DFT results

formula & symmetry & method & max. long-lived d moment (PM state) [μB] & maximum short-time (τ = 0) d-shell moment [μB] & quasiparticle mass enhancement 1/Z \\
\hline
Mg2ZrMoN4 (magnesium zirconium molybdenum nitride) & No. 10 & PBEsol+DMFT & 0.464 & 1.776 & 1.327 \\